Ba<sub>2</sub>Pt<sub>4</sub>Ga<sub>3</sub>Sn [P-4m2] by r2SCAN → imaginary part of the interband dielectric function at 3 eV 7.8, imaginary part of the interband dielectric function at 5 eV 6.1
Sr<sub>2</sub>Au<sub>3</sub>Al<sub>4</sub>Ge [P-4m2] by r2SCAN → imaginary part of the interband dielectric function at 3 eV 9.0, imaginary part of the interband dielectric function at 5 eV 4.9
IrCuZn<sub>2</sub> [P4/mmm] by r2SCAN → imaginary part of the interband dielectric function at 3 eV 14, imaginary part of the interband dielectric function at 5 eV 9.3
ZrIr<sub>5</sub> [Cmmm] by r2SCAN → imaginary part of the interband dielectric function at 3 eV 21, imaginary part of the interband dielectric function at 5 eV 11
La<sub>2</sub>IrBr [R-3m] by r2SCAN+rVV10 → imaginary part of the interband dielectric function at 0.5 eV 38, imaginary part of the interband dielectric function at 0.75 eV 24, imaginary part of the interband dielectric function at 1 eV 12, imaginary part of the interband dielectric function at 1.25 eV 6.4, imaginary part of the interband dielectric function at 1.5 eV 4.9, imaginary part of the interband dielectric function at 2 eV 6.5
V<sub>4</sub>GeAsN<sub>2</sub> [P-6m2] by r2SCAN → imaginary part of the interband dielectric function at 3 eV 13, imaginary part of the interband dielectric function at 5 eV 10
Y<sub>2</sub>NiAu<sub>3</sub>Ga<sub>4</sub> [P-4m2] by r2SCAN → imaginary part of the interband dielectric function at 0.5 eV 63, imaginary part of the interband dielectric function at 0.75 eV 35, imaginary part of the interband dielectric function at 1 eV 23, imaginary part of the interband dielectric function at 1.25 eV 18, imaginary part of the interband dielectric function at 1.5 eV 18, imaginary part of the interband dielectric function at 2 eV 14
Er<sub>10</sub>Ru<sub>10</sub>C<sub>19</sub> [Cm] by r2SCAN → imaginary part of the interband dielectric function at 0.5 eV 23, imaginary part of the interband dielectric function at 0.75 eV 16, imaginary part of the interband dielectric function at 1 eV 15, imaginary part of the interband dielectric function at 1.25 eV 12, imaginary part of the interband dielectric function at 1.5 eV 13, imaginary part of the interband dielectric function at 2 eV 13